Simulation summary

When Mg2Zn4S2TeSe3 (space group C2) is calculated with MGGAC, the directionally averaged hole effective mass (harmonic mean) is 0.490 m_e.

We ran MGGAC on Pt2IBr3 (space group P1) (remark: doubtful) and found that its directionally averaged hole effective mass (harmonic mean) is 2.786 m_e.

When MgZn3Hg2O6 (space group Pm) is calculated with GGA-PBEsol (remark: doubtful), the directionally averaged hole effective mass (harmonic mean) is 1.092 m_e.

We ran r²SCAN on Al4InNAs4 (space group Imm2) and found that its directionally averaged hole effective mass (harmonic mean) is 0.366 m_e, its maximum zone-centre vibrational frequency of the computational cell is 713.8 cm^-1 and its excess enthalpy over a mechanical mixture of Imm2 In5NAs4 and Imm2 Al5NAs4 is -23.68 meV/atom.

When HfSn2GeO8 (space group Cmmm) is calculated with GGA-PBEsol, the directionally averaged hole effective mass (harmonic mean) is 1.641 m_e, the polycrystalline shear modulus in the Voigt-Reuss-Hill approximation is 100.6 GPa, the Young's modulus E in the Hill approximation is 259.7 GPa, the Poisson's ratio (Voigt–Reuss–Hill average) is 0.291 and the longitudinal wave speed cL in a polycrystal is 6.791 km s⁻¹.

We ran MS0 on HfTiN2O (space group I4mm) (remark: doubtful) and found that its directionally averaged hole effective mass (harmonic mean) is 0.544 m_e.

We ran r²SCAN on BiSO (space group I4/mmm) and found that its directionally averaged hole effective mass (harmonic mean) is 0.323 m_e, its elastic stiffness c11 is 149.9 GPa, its elastic stiffness c12 is 84.55 GPa, its elastic stiffness c13 is 38.91 GPa and its elastic stiffness c33 is 122.2 GPa.

We ran r²SCAN on SrCaAg2P2 (space group P-3m1) and found that its directionally averaged hole effective mass (harmonic mean) is 0.107 m_e.

We ran r²SCAN on Ba2Nb2O7 (barium niobium oxide) (space group C2/m) and found that its directionally averaged hole effective mass (harmonic mean) is 2.762 m_e.

We ran r²SCAN on TlPbGaH6 (space group P3m1) and found that its directionally averaged hole effective mass (harmonic mean) is 0.814 m_e.

We ran HLE17 on InAlSe3 (indium aluminum selenide) (space group R3c) and found that its directionally averaged hole effective mass (harmonic mean) is 0.667 m_e.

We ran GGA-PBEsol on YAlO3 (yttrium aluminum oxide) (space group P6_3cm) (remark: doubtful) and found that its directionally averaged hole effective mass (harmonic mean) is 1.622 m_e.

We ran r²SCAN on Ca6HfS8 (calcium hafnium sulfide) (space group Fm-3m) and found that its directionally averaged hole effective mass (harmonic mean) is 0.671 m_e.

When KNaZn2P2 (potassium sodium zinc phosphide) (space group P-3m1) is calculated with WC, the directionally averaged hole effective mass (harmonic mean) is 0.196 m_e.

When KTl2TaSe4 (potassium thallium tantalum selenide) (space group I-42m) is calculated with N12, the directionally averaged hole effective mass (harmonic mean) is 0.586 m_e, the polycrystalline shear modulus in the Voigt-Reuss-Hill approximation is 7.18 GPa, the Young's modulus E in the Hill approximation is 18.99 GPa, the elastic stiffness c11 is 46.31 GPa, the elastic stiffness c12 is 7.03 GPa and the elastic stiffness c13 is 7.54 GPa.

When CdHg3ZnS5 (cadmium mercury zinc sulfide) (space group R3m) is calculated with r²SCAN, the directionally averaged hole effective mass (harmonic mean) is 0.155 m_e.

When SrAlGaPo4 (space group I222) is calculated with r²SCAN, the directionally averaged hole effective mass (harmonic mean) is 0.208 m_e, the maximum zone-centre vibrational frequency of the computational cell is 289.2 cm^-1 and the excess enthalpy over a mechanical mixture of I422 SrAl2Po4 and I422 SrGa2Po4 is 1.588 meV/atom.

We ran r²SCAN on InGaAlAs3 (indium gallium aluminum arsenide) (space group Cm) and found that its directionally averaged hole effective mass (harmonic mean) is 0.161 m_e.

We ran r2SCAN+D3(BJ) on AlGa2P3Ge3S3 (space group P31m) and found that its directionally averaged hole effective mass (harmonic mean) is 0.397 m_e, its maximum zone-centre vibrational frequency of the computational cell is 434.4 cm^-1 and its excess enthalpy over a mechanical mixture of P3m1 AlPGeS and P3m1 GaPGeS is -2.593 meV/atom.

We ran r2SCAN+D3(BJ) on LiRhS2 (space group P-3m1) and found that its directionally averaged hole effective mass (harmonic mean) is 1.202 m_e.

When Ca2AsPS6 (space group R3) is calculated with LDA, the directionally averaged hole effective mass (harmonic mean) is 1.320 m_e, the polycrystalline shear modulus in the Voigt-Reuss-Hill approximation is 16.54 GPa, the Young's modulus E in the Hill approximation is 41.95 GPa, the maximum zone-centre vibrational frequency of the computational cell is 569.2 cm^-1, the excess enthalpy over a mechanical mixture of R-3 CaPS3 and R-3 CaAsS3 is 2.881 meV/atom and the Poisson's ratio (Voigt–Reuss–Hill average) is 0.268.

We ran mTASK on K6AgAuO2 (potassium silver gold oxide) (space group P-6m2) (remark: doubtful) and found that its directionally averaged hole effective mass (harmonic mean) is 6.251 m_e.

When RbNa2SbO4 (space group I-42m) is calculated with mTASK (remark: doubtful), the directionally averaged hole effective mass (harmonic mean) is 4.113 m_e.

We ran GGA-PBEsol on Cs4Sn3PbSb4 (space group P3m1) and found that its directionally averaged hole effective mass (harmonic mean) is 0.198 m_e, its polycrystalline shear modulus in the Voigt-Reuss-Hill approximation is 11.71 GPa, its Young's modulus E in the Hill approximation is 29.88 GPa, its elastic stiffness c11 is 43.78 GPa, its elastic stiffness c12 is 14.06 GPa and its elastic stiffness c13 is 14.90 GPa.

When CsRbThSnS4 (space group P2/m) is calculated with r²SCAN, the directionally averaged hole effective mass (harmonic mean) is 0.593 m_e.

When Rb2CaMgF6 (rubidium calcium magnesium fluoride) (space group Fm-3m) is calculated with GGA-PBEsol (remark: doubtful), the directionally averaged hole effective mass (harmonic mean) is 3.159 m_e.

We ran LDA on Ti2Pt2GePb (space group R3m) and found that its directionally averaged hole effective mass (harmonic mean) is 0.663 m_e, its polycrystalline shear modulus in the Voigt-Reuss-Hill approximation is 56.38 GPa, its Young's modulus E in the Hill approximation is 151.2 GPa, its elastic stiffness c11 is 241.1 GPa and its elastic stiffness c12 is 120.9 GPa.

When Mg2Hg2SeS3 (space group Pm) is calculated with MN15-L (remark: doubtful), the directionally averaged hole effective mass (harmonic mean) is 0.669 m_e.

We ran revTPSS on CaAg2Se2 (calcium silver selenide) (space group P-3m1) and found that its directionally averaged hole effective mass (harmonic mean) is 0.592 m_e.

We ran GGA-PBEsol on Ga4AlN5 (gallium aluminum nitride) (space group R3m) and found that its directionally averaged hole effective mass (harmonic mean) is 0.451 m_e, its polycrystalline shear modulus in the Voigt-Reuss-Hill approximation is 107.9 GPa, its Young's modulus E in the Hill approximation is 272.3 GPa, its elastic stiffness c11 is 368.4 GPa and its elastic stiffness c12 is 118.3 GPa.

When SnB2O3F2 (space group P31m) is calculated with vdW-DF2, the directionally averaged hole effective mass (harmonic mean) is 1.642 m_e.

We ran mBEEF on Hg2Cd2Se2TeS (space group P1) and found that its directionally averaged hole effective mass (harmonic mean) is 0.111 m_e.